## rhombohedral cadmium(II) chloride in R-3m, no. 166, freestanding sheet, layer number N = 1
SevenNet-0+D3(BJ) (machine-learned potential) results
formation energy: -1.20 eV per atom

## orthorhombic HfTiSi2 in Pmc21, no. 26
optB88-vdW results
remark: doubtful: it includes the strain energy of another functional's geometry
formation energy: -0.69 eV per atom